First-principles data

LDA run on AgGa₇ [Fm3̄m], neutral Hᵢ, 32-site supercell (remark: doubtful) finished: density of electronic states g(E) within roughly 0.4 eV on either side of the Fermi level = 0.397 states/eV per atom